beta-HgB4O7, Ga_Hg defect, 1 in 4
functional: r²SCAN
remark: doubtful: two programs disagree under PBEsol
largest atomic spin magnetic moment: 0.259 μ_B

Pd2AuCu2 in C2/m, (001) surface, 12.9 Å film
functional: r2SCAN+SOC
remark: doubtful
electronic density of states near the Fermi level (within about 0.2 eV): 0.317 states/eV per atom